{"formula": "hydrogenated amorphous silicon carbonitride (SiCN:H) with 21% H (modelled as Si46N32C26H28)", "case": "reaction Si-C + NH3 → Si-NH2 + H-C of one molecule with one Si-C bond, at one 1.91 Å bond picked as typical, with the attacked Si bonded to 2 N and 2 C, and the leaving C to 4 Si at angles of 98°, 118° and 137° to the bond", "xc": "transition-state theory on r2SCAN+rVV10", "remark": "not checked against measurements; the glass is a bond-switching model; this glass's gap and easiest reactions may be those of defects; no tunnelling or back reaction", "base-10 logarithm of the unimolecular rate constant in s⁻¹ for reaction of the pre-reactive complex at 400 °C": -9.5, "log₁₀ k_eff (effective rate per bond in s⁻¹, equilibrium with 1 bar gas, 400 °C)": -12.6, "base-10 logarithm of the unimolecular rate constant in s⁻¹ for reaction of the pre-reactive complex at 900 °C": -0.7, "log₁₀ k_eff (effective rate per bond in s⁻¹, equilibrium with 1 bar gas, 900 °C)": -5.1}
{"formula": "lead-doped ZrO2 in the polar Pca2_1 phase, Pb on 9.38% of cation sites with compensating V_O on 4.69% of O sites", "case": "0 GPa, Zr29Pb3O61 quasirandom supercell, single configuration", "xc": "LDA", "average clamped static dielectric constant": 27.4, "long-axis (a) static dielectric constant, strain-clamped": 23.2, "ε_22^S (static)": 26.2, "static dielectric tensor component ε_33 at fixed strain, with 3 along the polar axis c": 32.6}
{"formula": "gas-phase ligand exchange Cu(Me-amd) + SiH3N(CH3)2 → Cu(N(CH3)2) + SiH3N(C(CH3)(NCH3))(CH3)", "case": "Me-amd: N,N'-dimethylacetamidinate", "xc": "PW6B95-D3(BJ)//ωB97X-D3(BJ)", "remark": "not checked against measurements", "enthalpy of reaction at 298 K [kJ/mol]": 69.8}
{"formula": "gas-phase reaction Pt(MeCp)Me3 → PtMe3 + MeCp", "xc": "a collision-limit estimate on CCSD(T)//PBE0-D3(BJ)", "remark": "not checked against measurements", "log10 of the upper limit to the high-pressure-limit rate constant (s⁻¹) at 200 °C": -14.3, "log10 of the upper limit to the high-pressure-limit rate constant (s⁻¹) at 300 °C": -8.2, "log10 of the upper limit to the high-pressure-limit rate constant (s⁻¹) at 400 °C": -3.8}
{"formula": "aqueous-phase scission of the indium–phosphorus bond in In(OH)2(H2O)-PH2 (a molecular model for InP) by H2SO4", "case": "3 additional explicit water molecules, 1 M preassociated etchant, incoming ligand binds to the metal first", "xc": "r2SCAN-D4/SMD//B3LYP-D4", "remark": "this method missed its lab check; includes the metal's uptake of water; the metal may hold too few waters", "ΔG_RC relative to isolated reactants (T = 25 °C) [kJ/mol]": -84.1, "Gibbs free energy of the first transition state (In-O bond formation) relative to the separated reactants at 25 °C [kJ/mol]": -70.7, "ΔG for forming the first intermediate, with the bond unbroken and a new non-water ligand on the metal, from the separate reactants at 25 °C [kJ/mol]": -94.1, "Gibbs free energy of TS2 (2 H transfers) relative to the separated reactants at 25 °C [kJ/mol]": -25.5, "ΔG(separated reactants → Int2) at 25 °C, with the bond still intact and a new ligand other than water on the metal [kJ/mol]": -72.8, "G(TS3, In-P breaking) − ΣG(isolated reactants) at 25 °C [kJ/mol]": -35.5}
{"formula": "amorphous In-Ga-Zn-O (In:Ga:Zn = 1:3:6)", "case": "O atom (neighbours Ga at 1.89 Å (which has 4 O), Ga at 1.90 Å (4 O), Ga at 1.91 Å (4 O)), melt-quench model no. 4, without defects, 1 eV smearing, energy calibration from the experimental ZnO peak position", "xc": "r2SCAN with a full core hole", "remark": "such values missed their lab check; a learned potential made the glass", "O K-edge XANES onset energy at σ = 0.25 Mb [eV]": 533.02, "normalized first moment of the O K-edge XAS spectrum over 528–548 eV [eV]": 538.61, "O K-edge XAS peak position (only peak) [eV]": 535.3}
{"formula": "bare Al(100) slab", "case": "recoil ejection of Al from the surface, kick 25° from the outward normal at a random open azimuth to the Al atom, which has 8 Al-Al bonds to the surface and is outermost, 1.27 nm² cell at 0 K", "xc": "PBEsol on r2SCAN geometries", "remark": "the same calculation in r2SCAN missed its lab check on differences between elements' cohesive energies", "energy required to fully detach neutral Al without re-optimisation of any atomic positions [eV]": 4.42}
{"formula": "gaseous H2NO", "case": "name: aminoxyl radical", "xc": "ωB97M-V without VV10//ωB97X-D3(BJ)", "permanent dipole moment (PDM) [D]": 3.06}
{"formula": "SiO2/GaN system (polar GaN orientations)", "case": "Si atom (bonded to 4 O at 1.58 to 1.68 Å; 2.4 Å from the defect's centre; 2.4 Å into the amorphous SiO2 from the interface at the N face (000-1) of GaN) at interstitial H (charge +1; 3.6 Å into the amorphous SiO2 from the interface at the N face (000-1) of GaN) in a stack", "xc": "HSE06 ΔSCF", "remark": "atoms' shifts narrowly missed their lab check; one small model of the interface; the frozen core made Si's shifts 12% too large in test molecules", "XPS binding-energy shift of Si 2p from the same atom's defect-free value [eV]": 1.63}
{"formula": "amorphous InGaZnO4 (cooled at 3 K/ps)", "case": "Zn atom (bonded to 4 O at 1.86 to 2.09 Å), defect-free, quenched sample 2", "xc": "HSE06 on r2SCAN geometries", "remark": "such values missed their lab check; a learned potential made the glass", "zinc-67 quadrupolar coupling C_Q [MHz]": -27.8}
{"formula": "the gas-phase reaction WOCl4 + H2 → W(O)HCl3 + HCl", "xc": "CCSD(T)//PBE0-D3(BJ)", "remark": "not checked against measurements", "ΔH‡ (298 K), one step, relative to separated reactants [kJ/mol]": 156.2}
{"formula": "gaseous GaF3(PMe3)", "case": "name: trifluoro(trimethylphosphine)gallium", "xc": "PBE0-D3(BJ)//ωB97X-D3(BJ)", "remark": "not checked against measurements", "vertical ionization potential [eV]": 10.40, "adiabatic ionization energy (AIE) with the cation as a loose complex of fragments [eV]": 9.08, "electron affinity (adiabatic, anion in loosely held pieces) [eV]": 0.47, "anion VDE (anion is a weakly bound complex of fragments) [eV]": 3.55}